Simulation summary

manganese at the coincidence-lattice interface of molybdenum (110) with the nitrogen-terminated (111) face of TiN, solute coverage 1 atom per 0.98 nm², 14:13 coincidence cell, 0.8° rotation, TiN strained 0.2% and -2.7%
functional: DFT-PBEsol
remark: the same calculation in r2SCAN missed its lab check; an idealized interface, with no sites tried inside the TiN; the fracture surfaces are metastable
Rice-Wang change in the work of separation per solute atom (negative if embrittling) (solute on the Mo fracture surface): -0.43 eV

Ge_Al at the Σ3 (111)[1-10] STGB in CsCl-type NiAl, one impurity atom per 0.57 nm²
functional: DFT-PBEsol
remark: not checked against measurements; the fracture surfaces are metastable
Rice-Wang change in the work of separation per solute atom (negative if embrittling) (solute left where the cleavage finds it): -0.75 eV

substitutional Mo on Ru sites at the RuAl(110)/TaN(0001) interface (WC-type TaN, Ta-terminated), solute coverage 1 atom per 1.51 nm², 6:10 coincidence cell, 24.7° rotation, TaN strained 1.6% and -0.5%
functional: DFT-PBEsol
remark: the same calculation in r2SCAN missed its lab check; an idealized interface, with no sites tried inside the TaN; the conductor would break within itself first
Rice-Wang change in the work of separation per solute atom (negative if embrittling) (solute on the RuAl fracture surface): -0.79 eV

Zr at the coincidence interface of Ru(0001) with bcc Ta(110), one solute atom per 0.76 nm², matched at 6:5 surface cells, rotated by 19.5°, Ta strained by 0.2% and -1.8%
functional: RPBE
remark: the same calculation in r2SCAN missed its lab check; an idealized interface, with no sites tried inside the Ta; the conductor would break within itself first
Rice-Wang change in the work of separation per solute atom (negative if embrittling) (solute on the Ru fracture surface): -0.95 eV

phosphorus substituted for silicon at the coincidence interface joining the silicon-terminated (111) faces of CoSi2 and 3C-SiC, solute coverage 1 atom per 1.10 nm², 9:13 coincidence cell, 13.9° rotation, SiC strained 1.5% and 1.5%
functional: RPBE
remark: the same calculation in r2SCAN missed its lab check; an idealized interface, with no sites tried inside the SiC
Rice-Wang change in the work of separation per solute atom (negative if embrittling) (solute on the CoSi2 fracture surface): -0.27 eV

Sb_Si at the coincidence-site-lattice interface between Si-terminated NiSi2(111) and Ti-terminated TiN(111), solute coverage 1 atom per 0.88 nm², 7:12 coincidence cell, 10.9° rotation, TiN strained -2.8% and -2.8%
functional: RPBE
remark: the same calculation in r2SCAN missed its lab check; an idealized interface, with no sites tried inside the TiN; the conductor would break within itself first
Rice-Wang change in the work of separation per solute atom (negative if embrittling) (solute on the NiSi2 fracture surface): -1.29 eV

substitutional Ge at the Al site of the Σ5 (310)[001] symmetric tilt grain boundary in CsCl-type RhAl, one impurity atom per 0.84 nm²
functional: DFT-PBEsol
remark: not checked against measurements
Rice-Wang change in the work of separation per solute atom (negative if embrittling) (solute at its most stable site on either fracture surface): -0.87 eV

S at the coincidence interface of Cu(111) with two sheets of 2H-MoS2, solute coverage 1 atom per 1.04 nm², 19:12 coincidence cell, 6.6° rotation, MoS2 strained -0.2% and -0.2%
functional: RPBE+D4
remark: the same calculation in r2SCAN missed its lab check; an idealized interface, with no sites tried inside the MoS2
Rice-Wang change in the work of separation per solute atom (negative if embrittling) (solute on the Cu fracture surface): -1.01 eV

Zn segregant at the Ta-terminated Rh(111)/WC-type TaN(0001) coincidence interface, solute coverage 1 atom per 1.00 nm², 16:13 coincidence cell, 13.9° rotation, TaN strained 1.5% and 1.5%
functional: DFT-PBEsol
remark: the same calculation in r2SCAN missed its lab check; an idealized interface, with no sites tried inside the TaN; the conductor would break within itself first
Rice-Wang change in the work of separation per solute atom (negative if embrittling) (solute on the Rh fracture surface): -0.51 eV

fluorine at the coincidence-lattice interface between Ru(0001) and the O-terminated (0001) face of α-quartz SiO2, solute coverage 1 atom per 0.82 nm², 13:4 coincidence cell, 13.9° rotation, SiO2 strained -0.9% and -0.9%
functional: RPBE
remark: the same calculation in r2SCAN missed its lab check; an idealized interface, with no sites tried inside the SiO2; a lower, rearranged form isn't counted; may depend strongly on the coverage; the fracture surfaces are metastable; the bare oxygen-rich face may have a lower form
Rice-Wang change in the work of separation per solute atom (negative if embrittling) (solute on the Ru fracture surface): -1.17 eV

Cl-doped Σ11 (113)[1-10] symmetric tilt grain boundary in fcc Ag, one impurity atom per 0.70 nm²
functional: DFT-r2SCAN
remark: only its sign was checked against measurements
Rice-Wang change in the work of separation per solute atom (negative if embrittling) (solute left where the cleavage finds it): -1.65 eV
change in the work of separation per area (solute left where the cleavage finds it): -0.38 J/m²

F at the coincidence interface of Cu(111) with N-terminated WC-type TaN(0001), one solute atom per 0.66 nm², matched at 4:3 surface cells, rotated by 30°, TaN strained by -0.6% and -0.6%
functional: DFT-r2SCAN
remark: this method missed its lab check; an idealized interface, with no sites tried inside the TaN; the fracture surfaces are metastable; the host has moments that may be an artifact
Rice-Wang change in the work of separation per solute atom (negative if embrittling) (solute on the TaN fracture surface): -4.33 eV
change in the work of separation per area (solute on the TaN fracture surface): -1.04 J/m²

interfacial Zn in the Rh(111)/SiO2(0001) coincidence interface (crystalline SiO2, α-quartz structure, O-terminated), solute coverage 1 atom per 0.81 nm², 13:4 coincidence cell, 13.9° rotation, SiO2 strained -1.5% and -1.5%
functional: DFT-r2SCAN
remark: this method missed its lab check; an idealized interface, with no sites tried inside the SiO2; the host has moments that may be an artifact; the fracture surfaces are metastable; the bare oxygen-rich face may have a lower form
Rice-Wang change in the work of separation per solute atom (negative if embrittling) (solute on the Rh fracture surface): -0.42 eV
change in the work of separation per area (solute on the Rh fracture surface): -0.08 J/m²

Si at the Σ5 (001) twist grain boundary in fcc Al, one solute atom per 0.80 nm²
functional: RPBE
remark: only its sign in r2SCAN was checked against measurements
Rice-Wang change in the work of separation per solute atom (negative if embrittling) (solute at its most stable site on either fracture surface): -0.11 eV

Fe at the coincidence interface between Ru(0001) and β-Si3N4(0001), solute coverage 1 atom per 1.58 nm², 25:3 coincidence cell, 30° rotation, Si3N4 strained 2.6% and 2.6%
functional: DFT-PBEsol
remark: the same calculation in r2SCAN missed its lab check; an idealized interface, with no sites tried inside the Si3N4; the fracture surfaces are metastable; includes a transfer of charge that parted faces wouldn't have
Rice-Wang change in the work of separation per solute atom (negative if embrittling) (solute on the Si3N4 fracture surface): 0.84 eV

Cl_Si at the coincidence interface of tetragonal MoSi2(110) with TiN(001), solute coverage 1 atom per 1.06 nm², 6:12 coincidence cell, 1.7° rotation, TiN strained 2.7% and -3.8%
functional: DFT-PBEsol
remark: the same calculation in r2SCAN missed its lab check; an idealized interface, with no sites tried inside the TiN
Rice-Wang change in the work of separation per solute atom (negative if embrittling) (solute on the TiN fracture surface): -1.89 eV